Computed values

Lu(OH)3 [Pm] by r²SCAN+D4 -> mean atomic volume 9.8 Å3/atom
BaGa2GeSe6 [#1], spin polarisation off by r²SCAN+rVV10 -> heat of formation -0.97 eV/atom
Ba3Er4O9 [R32] by HSE06 -> heat of formation -3.33 eV/atom
Hf3Ir2Pt13Sn2 [P4/mmm] by PBE -> mean atomic volume 16.4 Å3/atom
NbF4 [#139], bands: r2scan by r²SCAN -> frontier d-electron bandwidth W 2.08 eV, t_max (frontier d bands) 0.255 eV, frontier d-level spread 0.00 eV
Li2HgSc2Te5 [R3m], start: r²SCAN by GW (G0W0@r²SCAN) -> calculated band gap 1.20 eV
MnHAsO4 [P21/m] by r²SCAN+U -> mean atomic volume 9.2 Å3/atom
beta-CoSO4 by r²SCAN+U+rVV10 -> net magnetization 0.00 Bohr magnetons per atom